formula & symmetry & case & method & remark & electron effective mass m* [m_e] \\
\hline
HfTiO$_{4}$ (hafnium titanate) & #31 & under 5 GPa pressure & r²SCAN & doubtful & 1.57 \\
BaCaSn2O6 & P4/mmm & - & r²SCAN & - & 0.22 \\
Mo4SSe7 & P3m1 & -0.5% biaxial strain in the (0001) plane & GGA-PBE & - & 0.57 \\
Sr$_{2}$ZrTiO$_{6}$ & #87 & biaxially strained by +1.5% in the (110) plane & GGA-PBEsol & doubtful: the result may have an error that comes from the set-up or the analysis & 0.79 \\
ScH$_{2}$F & #123 & - & GGA-PBEsol & - & 0.94 \\
KLaZr2O6 & Pmm2 & - & GGA-PBEsol & doubtful & 0.69 \\
NaSbS$_{3}$ & #161 & - & GGA-PBEsol & - & 0.40 \\
Sc$_{2}$InAlN$_{4}$ & #47 & under 15 GPa pressure & LDA & - & 0.23 \\